According to r²SCAN+rVV10, the etch step (*Si)2SiCl2 + Cl(g) → (*Si)SiCl3 + *Si• (Cl• breaking the Si-Si back bond; once the site has reacted with 1 Cl2) on Si(100)(2×1)-Cl, one Cl atop each dimer atom (1.18 nm² cell) (remark: includes the strain of a crowded layer; the saddle may be that of another motion) has a silicon-chlorine distance in the transition-state geometry, for the bond that forms of 3.41 Å, a Si–Si distance at the saddle point, bond broken by the reaction of 2.41 Å and an ω_imag at the TS, lower bound on its absolute value of 28 cm-1.